Computed values

Q: What does PBEsol on HSE06 geometries give for the complex formed by N at a substitutional site and Pt at a substitutional site (N_Si–Pt_Si) in diamond cubic Si (charge 0, spin 1/2, about C1 symmetry, nucleus: Si with 3 Si at 2.35 to 2.36 Å and 1 Pt at 2.37 Å, 2.37 Å from the atom with the most spin) (remark: this charge is never the stable one; the isotropic part lacks core polarization)?
A: The isotropic hyperfine interaction with the ²⁹Si nucleus is -83.4 MHz and the axial spin-dipolar term b of the ²⁹Si A-tensor (A∥ = a_iso + 2b) is -15.5 MHz.

Task: estimate the r2SCAN on HSE06 geometries result for Si on C's site next to a vacancy of C in 4H-SiC (P63mc) (4H polytype, charge +1, spin 1/2, on the quasi-cubic site of C and the quasi-cubic site of C, about C1 symmetry, nucleus: Si with 2 C at 1.89 Å and 2 Si at 2.20 to 2.56 Å, 3.2 Å from the atom with the most spin) (remark: the isotropic part lacks core polarization).
Answer: isotropic hyperfine interaction with the ²⁹Si nucleus -203 MHz and axial spin-dipolar term b of the ²⁹Si A-tensor (A∥ = a_iso + 2b) -10.8 MHz

Q: What does r2SCAN on HSE06 geometries give for the complex formed by Si-site B and Si-site Mg (B_Si–Mg_Si) in α-quartz O2Si (charge -2, spin 1/2, about C1 symmetry, nucleus: Si with 4 O at 1.59 to 1.64 Å, 3.73 Å from the atom with the most spin) (remark: the isotropic part lacks core polarization)?
A: The isotropic hyperfine interaction with the ²⁹Si nucleus is 0.56 MHz and the axial spin-dipolar term b of the ²⁹Si A-tensor (A∥ = a_iso + 2b) is -0.29 MHz.

Q: What does hybrid DFT (HSE06) give for Si-site Ti (Ti_Si) in beta-N4Si3 (charge -2, spin 1, about Cs symmetry, nucleus: Si with 4 N at 1.64 to 1.74 Å, 3.17 Å from the atom with the most spin) (remark: the isotropic part lacks core polarization)?
A: The isotropic hyperfine interaction with the ²⁹Si nucleus is -11.4 MHz and the axial spin-dipolar term b of the ²⁹Si A-tensor (A∥ = a_iso + 2b) is -0.79 MHz.